Simulation summary

Crystal, Symmetry, System, Functional, Remark, Result, observed
CoNi₂InSb, "P-6m2, no. 187", -, PBEsol, -, mean density of states in a window of roughly ±0.2 eV centred on EF 0.882 states/eV per atom; G_Hill 58.13 GPa; Young's modulus (Voigt–Reuss–Hill average) 154.1 GPa; C11 243.0 GPa; C12 155.4 GPa; C13 66.39 GPa, -
CuNi, "Pmma, no. 51", lattice fixed to that of CuPt, EAM (force field), -, G_Hill 19.35 GPa; Young's modulus (Voigt–Reuss–Hill average) 54.10 GPa; isotropic Poisson ratio (VRH) 0.398; aggregate compressional wave velocity VP 3.785 km s⁻¹; transverse elastic wave velocity in the polycrystal 1.557 km s⁻¹; elastic-constant Debye temperature TD 224.8 K, "Cu0.5Ni0.5 (alloy, Fm-3m): Young's modulus = 200 GPa (film, homogeneous annealed foil, (111) texture, in-plane, microtensile test)"
Ru₂Ir₄CoCu, "C222, no. 21", -, HSE06, doubtful, E_f 0.09 eV per atom, -
Pt2CuZn, Pmmm, -, r²SCAN, -, aggregate compressional wave velocity VP 4.280 km s⁻¹; transverse elastic wave velocity in the polycrystal 2.009 km s⁻¹; elastic-constant Debye temperature TD 280.1 K, -
Fe₂CoMn₃, "P2/m, no. 10", -, LDA, not the ground state; doubtful, mean density of states in a window of roughly ±0.2 eV centred on EF 1.405 states/eV per atom, -
Mo3CrAl2C2, P3m1, +6.75% shear strain between [1-100] and [11-20], TPSS, -, mean density of states in a window of roughly ±0.2 eV centred on EF 0.689 states/eV per atom, -
In₃GaAs₃P, "P4/mmm, no. 123", biaxially strained by -1.2% in the (001) plane, r²SCAN, -, lattice constant a 3.889 Å; c 11.17 Å; D_calc 6.584 g/cm3; ⟨dNN⟩ 2.719 Å; d_min(As–first shell) 2.672 Å; maximum first-shell As–neighbour separation r_max 2.913 Å, -
Sc₂MnNi₃, "Cmmm, no. 65", under uniaxial strain of +0.8% in the [001] direction, r²SCAN, -, calculated E_gap 0.00 eV, -
TiAgCuAl, "F-43m, no. 216", -, MS1, -, mean density of states in a window of roughly ±0.2 eV centred on EF 0.444 states/eV per atom; average Fermi velocity 4.809 10⁵ m/s, -
silver(I) tricyanomethanide (AgC₄N₃), "Ima2, no. 46", biaxially strained by +0.8% in the (010) plane, MACE-MPA-0+D3(BJ) (machine-learned potential), -, strain-induced change in total energy 0.628 meV per atom; ⟨σ∥⟩ (tension positive) 0.841 GPa, -
Ca₂ZnIn₂, "C2/m, no. 12", -, PBEsol, -, mean density of states in a window of roughly ±0.2 eV centred on EF 0.564 states/eV per atom, -
TlIn4I5, R-3m, -, HSE06, -, calculated E_gap 1.99 eV, -